Calculated properties

According to r²SCAN+rVV10, the etch step (*O)SiCl3 + HF(g) → *OH + SiCl3F(g) (HF breaking the last Si-O back bond; once the site has reacted with 2 HCl) on α-cristobalite SiO2(101) slab terminated with Cl at an areal density of 4.9 nm⁻² (1.63 nm² cell) (remark: this method missed its lab check on barriers) has an activation barrier (from the adsorbed state) of 0.91 eV, a transition-state energy (relative to the separated reactants) of 0.54 eV, a reverse barrier (from the adsorbed products) of 0.98 eV and an overall barrier (largest rise from any state to a later one, desorption included) of 0.91 eV.